When BaTiO3 (perovskite, 8 f.u. cell, 1 Mg in place of Ba) (stress-free, space group P4mm, pseudocubic axes a ≤ b ≤ c) is calculated with PBEsol on r2SCAN+rVV10 geometries (remark: not checked against measurements), the a-axis Born effective charge averaged over the Ba atoms is 2.73 e, the mean Born effective charge Z*bb of Ba is 2.73 e, the average c-axis Born charge of barium is 2.88 e, the a-axis Born effective charge averaged over the Mg atoms is 2.24 e, the mean Born effective charge Z*bb of Mg is 2.24 e and the average c-axis Born charge of magnesium is 2.16 e. When SrTiO3 (perovskite, 4 f.u. cell, 3 Ba in place of Sr) (lowest arrangement found, (001) film clamped to the lattice of SrRuO3, space group P4mm, pseudocubic axes a ≤ b) is calculated with PBEsol on r2SCAN+rVV10 geometries (remark: not checked against measurements; for one orientation of the dopants), the a-axis Born effective charge averaged over the Ba atoms is 2.76 e, the mean Born effective charge Z*bb of Ba is 2.76 e, the average c-axis Born charge of barium is 2.86 e, the a-axis Born effective charge averaged over the Sr atoms is 2.57 e, the mean Born effective charge Z*bb of Sr is 2.57 e and the average c-axis Born charge of strontium is 2.67 e. We ran PBEsol on r2SCAN+rVV10 geometries on BaTiO3 with the perovskite structure ((001) film at 0% biaxial strain, space group R3m, pseudocubic axes a ≤ b) (remark: not checked against measurements) and found that its a-axis Born effective charge averaged over the Ba atoms is 2.79 e, its mean Born effective charge Z*bb of Ba is 2.79 e, its average c-axis Born charge of barium is 2.80 e, its a-axis Born effective charge averaged over the Ti atoms is 6.20 e, its mean Born effective charge Z*bb of Ti is 6.20 e and its average c-axis Born charge of titanium is 6.20 e.